Computed values

SbPO$_5$ (space group C2/c); DFT (LDA); calculated widest gap in the density of states around E$_F$: 3.007 eV; calculated gap between the highest occupied and lowest unoccupied levels: 3.007 eV